r2SCAN+rVV10 shifted to the HSE06 gap predicts that Rb3GdBr2Cl4 in C2 has a 589 nm refractive index for polarization 12° off the c-axis of 1.54, a refractive index at 589 nm in a direction 12° from the a axis of 1.56 and a real part of the refractive index for E ∥ b at 589 nm of 1.56.

r2SCAN shifted to the HSE06 gap gives Na2FeSe2 in Ibam a n_a(589 nm) of 2.39, a real part of the refractive index for E ∥ b at 589 nm of 2.32 and a n (E ∥ c, λ = 589 nm) of 3.65.

r2SCAN+rVV10 shifted to the HSE06 gap gives ClHOTl2 in No. 11 a refractive index (589 nm, nearly ⊥ bc plane) of 2.34, a 589 nm refractive index for polarization 9° off the c-axis of 2.46 and a real part of the refractive index for E ∥ b at 589 nm of 2.49.

r2SCAN+rVV10 shifted to the HSE06 gap gives C15H19NO5 in P-1 a refractive index (589 nm, nearly ⊥ bc plane) of 1.55, a 589 nm refractive index for polarization 44° off the c-axis of 1.79 and a real part of the refractive index at 589 nm with the electric field 44° off the b axis of 1.85.